Simulation summary

At the r2SCAN+U+rVV10 level, Mn(PF₆)₂ (P-1, triclinic) shows an electron effective mass m* of 24.00 m_e. According to r2SCAN+rVV10, Na2Pb3ThS6 (C2/m) has an electron effective mass m* of 0.43 m_e. According to r2SCAN+rVV10, cesium strontium niobium sulfide (CsSrNbS₄) (P2₁/m, monoclinic) has an electron effective mass m* of 1.50 m_e. At the r2SCAN meta-GGA level, rubidium chromium molybdenum nitride (Rb₂CrMoN₄) (R3, rhombohedral) shows an electron effective mass m* of 0.66 m_e. According to r2SCAN+rVV10, Ag2Bi2US6 (C2/m) has an electron effective mass m* of 2.40 m_e. At the r2SCAN+U level, magnesium iron chromium oxide (Mg₃₀FeCrO₃₂) (Pmmm, orthorhombic) shows an electron effective mass m* of 44.00 m_e. According to r2SCAN+rVV10, thallium niobium bromide (Tl₂Nb₃Br₉) (C2/m, monoclinic) has an electron effective mass m* of 9.30 m_e. According to r2SCAN+rVV10, Rb₂PaI₅Cl (I4mm, tetragonal) has an electron effective mass m* of 28.00 m_e.